Simulation summary

compound	space group	case	theory	remark	result
1T-VTe2	P-3m1	-	LDA	doubtful	E_MCA (positive: easy axis, negative: easy plane) -0.120 meV per atom; uniaxial magnetocrystalline anisotropy constant Ku (positive for easy axis) -0.775 MJ/m³
CrPt4Ni3	I4/mmm	uniaxially strained by -2.4% along [001]	LDA	doubtful	E_MCA (positive: easy axis, negative: easy plane) -0.149 meV per atom; uniaxial magnetocrystalline anisotropy constant Ku (positive for easy axis) -1.904 MJ/m³; orbital part of the moment on the most strongly magnetic element 0.054 μ_B; E_strain 4.414 meV per atom; uniaxial stress σ (positive in tension) -4.821 GPa